First-principles data

AlBP2 (space group Pmn21), In substituting for Al, 1 in 8
functional: DFT (PBEsol)
substitution energy: 1.24 eV

Cd4Hg3SeTe6 (space group P1, no. 1), antimony dopant on a tellurium site (SbTe) (site 3 of 6), 1 out of 12
functional: r2SCAN+SOC
substitution energy: 1.35 eV

Mg3MoN4 (space group Pmn21, no. 31), gallium dopant on a magnesium site (GaMg) (site 1 of 2), 1 out of 12
functional: SevenNet-0 (machine-learned potential)
substitution energy: 1.15 eV

BaAu2GaGe (space group Cmme), In substituting for Ga, 1 in 6
functional: SG4
remark: doubtful: it includes the strain energy of another functional's geometry
substitution energy: 0.16 eV

CaS2O6, sodium dopant on a calcium site (NaCa) in a sheet, 1 out of 4
functional: SevenNet-0 (machine-learned potential)
substitution energy: 3.70 eV

rock salt tin monotelluride, iodine dopant on a tellurium site (ITe), 1 out of 16
functional: PET-OMAD-S (machine-learned potential)
substitution energy: -0.05 eV

NaHS (sodium bisulfide) (space group R3m, no. 160), antimony dopant on a sulfur site (SbS), 1 out of 12
functional: HSE06 hybrid DFT
remark: doubtful: it includes the strain energy of another functional's geometry
substitution energy: 3.43 eV

InGa3PAs3 (space group Pmm2, no. 25), beryllium dopant on a gallium site (BeGa) (next to 3 As and 1 P), 1 out of 12
functional: r2SCAN+SOC
remark: doubtful
substitution energy: 0.78 eV

M'-yttrium orthotantalate (space group P2/c, no. 13), bismuth dopant on a tantalum site (BiTa), 1 out of 4
functional: r2SCAN meta-GGA
substitution energy: 8.24 eV

In5Al2PAs6 (space group Imm2, no. 44), hafnium dopant on an indium site (HfIn) (site 2 of 5), 1 out of 10
functional: DFT (PBEsol)
substitution energy: 0.40 eV

Ca3SiO (space group Imma, no. 74), palladium dopant on a calcium site (PdCa) (10-fold site), 1 out of 18
functional: r2SCAN+rVV10
substitution energy: 2.07 eV

CaTl2O4 (space group Cmcm, no. 63), cadmium dopant on a calcium site (CdCa), 1 out of 6
functional: mBEEF
remark: doubtful: it includes the strain energy of another functional's geometry
substitution energy: 4.53 eV

In2Ga4P5Sb (space group Cm), Sn substituting for Ga (site 4 of 4), 1 in 12
functional: r2SCAN+rVV10
substitution energy: 1.68 eV

CuMnBr6 (space group C2/m, no. 12), iron dopant on a copper site (FeCu), 1 out of 4
functional: MACE-MPA-0 (machine-learned potential)
remark: doubtful: it includes the strain energy of another functional's geometry
substitution energy: -1.03 eV

La2Sn2O7 (space group Fd-3m), Cd substituting for Sn, 1 in 8
functional: BEEF-vdW
remark: doubtful: it includes the strain energy of another functional's geometry
substitution energy: 5.02 eV

HfTeSe4, chlorine dopant on a selenium site (ClSe) (next to 2 Hf and 1 Te) in a sheet, 1 out of 24
functional: HSE06 hybrid DFT
remark: doubtful: it includes the strain energy of another functional's geometry
substitution energy: 0.00 eV

V2GaC (space group P63/mmc), Au substituting for V, 1 in 16
functional: DFT (PBEsol)
substitution energy: 3.71 eV

MgSc6SnN8 (space group P-42m, no. 111), sulfur dopant on a nitrogen site (SN) (next to 1 Mg and 3 Sc), 1 out of 16
functional: r2SCAN+D3(BJ)-ATM
remark: doubtful: it includes the strain energy of another functional's geometry
substitution energy: 0.47 eV

Ga7PAs5Sb (space group P1), Pb substituting for Ga (site 3 of 7), 1 in 14
functional: PBEsol+D3
remark: doubtful: it includes the strain energy of another functional's geometry
substitution energy: 1.51 eV

RuNi7 (space group Fm-3m), Pd substituting for Ru, 1 in 4
functional: r2SCAN meta-GGA
substitution energy: -0.28 eV

Zn4S3Se (space group P63mc), Sb substituting for Se, 1 in 6
functional: DFT (PBEsol)
substitution energy: 2.54 eV

W3MoSe7Te (space group Pm, no. 6), antimony dopant on a selenium site (SbSe) (site 5 of 7), 1 out of 28
functional: r2SCAN+D3(BJ)+SOC
remark: doubtful: it includes the strain energy of another functional's geometry
substitution energy: 2.18 eV

Hf3NiSi3 (space group C2/m, no. 12), cobalt dopant on a nickel site (CoNi), 1 out of 6
functional: r2SCAN+rVV10
remark: doubtful: it includes the strain energy of another functional's geometry
substitution energy: 0.39 eV

TiTa2C2 (space group C2/c), O substituting for C, 1 in 12
functional: HSE06 hybrid DFT
substitution energy: -2.01 eV

BaMnFeP2 (space group I-4m2, no. 119), arsenic dopant on a phosphorus site (AsP), 1 out of 10
functional: DFT-LDA
remark: doubtful: it includes the strain energy of another functional's geometry
substitution energy: 0.94 eV

CaMg2Au2 (space group I4/mmm), Cd substituting for Ca, 1 in 5
functional: HSE06 hybrid DFT
substitution energy: 1.56 eV

SrZrCu10 (space group Pmmm, no. 47), zinc dopant on a copper site (ZnCu) (site 2 of 5), 1 out of 20
functional: DFT (PBEsol)
substitution energy: -0.29 eV

Ba2YPdO6 (space group Fm-3m, no. 225), zirconium dopant on an yttrium site (ZrY), 1 out of 4
functional: HSE06 hybrid DFT
remark: doubtful: the cells may be in different spin or electronic states, so their differences needn't come from the stated change
substitution energy: -3.18 eV

Bi2OS2 (space group Cmme, no. 67), antimony dopant on a sulfur site (SbS) (4-fold site), 1 out of 12
functional: PET-OMat-S (machine-learned potential)
remark: doubtful: it includes the strain energy of another functional's geometry
substitution energy: 1.70 eV

ScCu6Si2 (space group P4/mmm, no. 123), hafnium dopant on a scandium site (HfSc), 1 out of 4
functional: DFT (PBEsol)
substitution energy: 0.31 eV

ZrTi3C2 (space group P-3m1, no. 164), phosphorus dopant on a carbon site (PC) (next to 6 Ti), 1 out of 12
functional: r2SCAN meta-GGA
substitution energy: -0.08 eV

GaB2P3 (space group P3m1, no. 156), zinc dopant on a gallium site (ZnGa) (site 1 of 2), 1 out of 8
functional: r2SCAN meta-GGA
substitution energy: -0.03 eV